Crystal & Case & Method & Remark & ΔE_B(Y 3d) relative to the same site in the perfect lattice [eV] & Y 3d XPS chemical shift vs. the mean of all yttrium sites in the defect-free crystal [eV] \\
\hline
cubic Y₂O₃ & yttrium–oxygen divacancy, charge -1, on the Y site with 6 O at 2.25 to 2.33 Å, atom: Y with 6 O at 2.14 to 2.40 Å, 3.4 Å from the defect & HSE06 ΔSCF on r2SCAN geometries & such values missed their lab check, which had only other elements & -0.78 & -0.70 \\